r²SCAN run on stishovite (SiO2) (space group P42/mnm), Au(Si) defect, site fraction 1/16 finished: net spin magnetisation per cell = 1 μB, maximum spin magnetic moment on a single atom = 0.465 μB
r²SCAN run on monoclinic Sr4SSe3 (space group P2/c), Te(Se) defect (site 3 of 3), site fraction 1/12 finished: unit-cell edge length a = 7.651 angstrom, b = 8.840 angstrom, c = 7.650 angstrom, average bond length at the dopant site (6 nearest neighbors) = 3.208 angstrom, relative variation of the volume per atom = 1.482 %
r2SCAN+rVV10+SOC run on trigonal Ti3Ta2NbRu6 (space group P-3m1) finished: average DOS within approximately ±0.4 eV of the Fermi level = 0.990 states/eV per atom
GGA-PBEsol run on TiS3, neutral Ti(S) defect (3-fold site) in a sheet, Ti-rich limit, 32-atom supercell finished: E_f = -1.84 eV